Calculated properties

## In4N3Sb (R3m)
HSE06 results
formation energy per atom: 0.18 eV atom⁻¹

## Pd3AlGa2O6 (C2/m)
RPA@r2SCAN results
formation energy per atom: -1.71 eV atom⁻¹

## Ba3SrCa4Sn4 (Pm, no. 6)
PET-MAD-S 1.6 (machine-learned potential) results
formation energy per atom: -0.83 eV atom⁻¹

## WMoPt2 (P4/mmm, no. 123)
RPA@r2SCAN results
formation energy per atom: -0.24 eV atom⁻¹

## CdZrIrNi (F-43m)
r2SCAN results
formation energy per atom: -0.40 eV atom⁻¹

## NbSi (Fm-3m)
PBEsol results
formation energy per atom: -0.27 eV atom⁻¹

## MgPd2Ag (Fm-3m, no. 225)
HSE06 results
remark: doubtful: it includes the strain energy of another functional's geometry
formation energy per atom: -0.57 eV atom⁻¹

## CdTa3B8 (P6/mmm, no. 191)
r2SCAN results
formation energy per atom: -0.42 eV atom⁻¹

## Al2Ni3As (R-3m, no. 166)
mBEEF results
remark: doubtful: it includes the strain energy of another functional's geometry
formation energy per atom: -0.44 eV atom⁻¹

## SrCaCu2 (Fm-3m, no. 225)
r2SCAN results
formation energy per atom: 0.07 eV atom⁻¹

## NbAgGa2 (P4/mmm, no. 123)
PBEsol results
formation energy per atom: -0.22 eV atom⁻¹

## CaCu2Au3 (P6/mmm, no. 191)
HSE06 results
remark: doubtful: it includes the strain energy of another functional's geometry
formation energy per atom: -0.33 eV atom⁻¹